Computed values

| Formula | Symmetry | Method | Volume [Å³/atom] |
|---|---|---|---|
| CHfMoN | R3m, rhombohedral | DFT (PBE) | 11.2 |
| Bi2K3 | C2/c, monoclinic | DFT (PBEsol) | 39.8 |